Computed values

Compound & Space group & Method & Result \\
\hline
KTlGa2I4 & P2/m & r²SCAN+rVV10 & calculated least direct gap 2.05 eV; calculated band gap with spin-orbit coupling 1.81 eV \\
LaY2Co2 & C2/c & r2SCAN & electrons per atom (filled shells, Co 3d) 7.9; band centre from the Fermi level (filled shells, Co 3d) -1.90 eV \\